DFT (r2SCAN) gives Ni2CuZn (C2/m, #12) a lowest optical phonon at the zone centre (negative if imaginary) of 129.7 cm⁻¹. PET-MAD-S 1.6 (machine-learned potential) gives MgSc3Pd2 (P4/mmm, #123) a volume of 19.6 Å³ per atom. DFT-PBEsol predicts that CuPdSn8 (C222, #21) has a lowest optical phonon at the zone centre (negative if imaginary) of 37.84 cm⁻¹. r2SCAN+SOC gives TaP (I41md) (+1.6% biaxial strain in the (001) plane, other dimensions held) an energy relative to the unstrained cell of 12.98 meV/atom and a mean in-plane stress, positive in tension of 7.976 GPa. hybrid DFT (HSE06) gives CaLaZnTaO6 (Cm, #8) a formation energy of -2.95 eV per atom. PET-MAD-S 1.6 (machine-learned potential) gives Ag2Zn3 (P-3m1, #164) a bulk modulus of 80 GPa. DFT-PBEsol gives CrIr5 (P-62m, #189) a lowest optical phonon at the zone centre (negative if imaginary) of 130.5 cm⁻¹. optB88-vdW predicts that Ta2VCu (P42/mmc) has a net magnetic moment of 0.18 μB per atom. PET-OMAD-S (machine-learned potential) gives In3Ga2Al2P7 (I-4m2) a bulk modulus of 73 GPa. PET-OMat-S (machine-learned potential) predicts that ZrNb3C3 (R3m, #160) has a formation energy of -0.54 eV per atom. optPBE-vdW gives KAuGe2 (P4/mmm, #123) a lowest optical phonon at the zone centre (negative if imaginary) of -82.76 cm⁻¹. optB88-vdW predicts that HfZrGe2As2 (P4mm, #99) has a density of states within about 0.2 eV of the Fermi level of 0.382 states/eV per atom. PET-MAD-S 1.6 (machine-learned potential) gives Ca3PBr3 (Pm-3m) (remark: without LO-TO splitting) a highest zone-center phonon frequency of 226 cm⁻¹. DFT (r2SCAN) gives KPS3 (Immm, #71) a formation energy of -0.82 eV per atom. r2SCAN+D3(BJ)-ATM predicts that NbW2CN2 (Cm) has a formation energy of -0.66 eV per atom. MACE-MPA-0 (machine-learned potential) gives YAgNi (Imma, #74) a shear modulus (Hill average) of 30.40 GPa, a Young's modulus (Hill average) of 81.53 GPa, a Poisson's ratio (Hill average) of 0.341, a longitudinal speed of sound in a polycrystal of 4.066 km/s, a transverse speed of sound in a polycrystal of 1.997 km/s and an elastic Debye temperature of 252.2 K.